| Compound | System | Functional | Remark | ETS − E(gas-phase reactant) [eV] |
|---|---|---|---|---|
| reaction Al(N(CH3)2)3* → Al(N(CH3)2)2* + N(CH3)2* on Al-terminated RuAl(100) precovered with 1.9 dmbd per nm² | 1.61 nm² cell, dmbd: 2,3-dimethylbutadiene | RPBE//rev-vdW-DF2 | the layer rearranges into a higher form than its reference, and a lower one may exist | 3.64 |
| the reaction PtCl2(CO)2* → PtCl2(CO)* + CO* on Si-terminated PtSi(011) (axes b < a < c) precovered with 3.8 N(CH3)2 per nm² | 1.58 nm² cell | optB88-vdW//rev-vdW-DF2 | the same calculation in rev-vdW-DF2 missed its lab check on clean surfaces' barriers; any barrier to entering the layer is left out; DFT didn't follow the whole path | -0.66 |
| H2O(ads) → OH(ads) + H(ads) on Mo(321) at a CH2CHCH2 precoverage of 2.7 nm⁻² | lateral cell area: 1.11 nm² | optB88-vdW//rev-vdW-DF2 | the same calculation in rev-vdW-DF2 missed its lab check on clean surfaces' barriers; any barrier to entering the layer is left out | -0.30 |
| the reaction CH3CH(CH3)OH* → CH3CH(CH3)O* + H* on Ru(0001) precovered with 2.9 PF3 per nm² | 1.02 nm² cell | optB88-vdW//rev-vdW-DF2 | the same calculation in rev-vdW-DF2 missed its lab check on clean surfaces' barriers; any barrier to entering the layer is left out | -0.38 |